First-principles data

ruthenium aluminide (RuAl) (Pm3̄m), free-standing [100] nanowire (d = 0.82 nm), Al₆Ru₆ per period, 12 atoms in total
functional: PBEsol on rescaled r2SCAN geometries
remark: this method missed its lab check on elements' work functions
electron work function: 4.40 eV

one Cr atom on free-standing pristine graphene, at 6% biaxial tension, where it lands, in a periodic sheet of 72 atoms
functional: r2SCAN+rVV10
E_vac − E_F on the atom's side: 4.08 eV

adlayer of dmbd on Ru(0001), 1.02 nm² cell, dmbd: 2,3-dimethylbutadiene
functional: rev-vdW-DF2
work function of the adsorbate-covered surface at 1.0 per nm²: 4.28 eV
q_Bader per adsorbate (average, 1.0 nm⁻²): -0.52 e
work function of the adsorbate-covered surface at 2.0 per nm²: 3.66 eV
q_Bader per adsorbate (average, 2.0 nm⁻²): -0.54 e
work function of the adsorbate-covered surface at 2.9 per nm²: 3.29 eV
q_Bader per adsorbate (average, 2.9 nm⁻²): -0.60 e

cobalt (0001) surface with adsorbed CH, in-plane cell area 0.85 nm²
functional: rev-vdW-DF2
work function of the adsorbate-covered surface at 10.6 per nm²: 4.08 eV
q_Bader per adsorbate (average, 10.6 nm⁻²): -0.42 e
work function of the adsorbate-covered surface at 14.1 per nm²: 3.79 eV
q_Bader per adsorbate (average, 14.1 nm⁻²): -0.38 e
work function of the adsorbate-covered surface at 16.5 per nm²: 3.55 eV
q_Bader per adsorbate (average, 16.5 nm⁻²): -0.35 e

adlayer of OH on Si-terminated TiSi₂(111) in the C54 phase, in-plane cell area 1.36 nm²
functional: rev-vdW-DF2
remark: the surface itself rearranges; at best metastable in rev-vdW-DF2; may be far too high, as forms that rebuild the surface were set aside
work function of the adsorbate-covered surface at 15.4 per nm²: 3.77 eV
q_Bader per adsorbate (average, 15.4 nm⁻²): -0.81 e
work function of the adsorbate-covered surface at 17.6 per nm²: 4.03 eV
q_Bader per adsorbate (average, 17.6 nm⁻²): -0.79 e

K adatom on a free-standing 1H-TaS₂ monolayer containing a single top-layer S vacancy, at its adsorption site for approach from above, sheet supercell of 47 atoms
functional: rev-vdW-DF2
E_vac − E_F on the atom's side: 4.84 eV

one Ti atom on free-standing pristine graphene sheet under 2% biaxial tension, adsorption site, 72-atom periodic sheet
functional: r2SCAN+rVV10
E_vac − E_F on the atom's side: 3.61 eV

rhodium (111) surface with adsorbed CH, in-plane cell area 1.01 nm²
functional: rev-vdW-DF2
work function of the adsorbate-covered surface at 7.9 per nm²: 4.18 eV
q_Bader per adsorbate (average, 7.9 nm⁻²): -0.28 e
work function of the adsorbate-covered surface at 9.9 per nm²: 3.92 eV
q_Bader per adsorbate (average, 9.9 nm⁻²): -0.26 e
work function of the adsorbate-covered surface at 11.9 per nm²: 3.70 eV
q_Bader per adsorbate (average, 11.9 nm⁻²): -0.26 e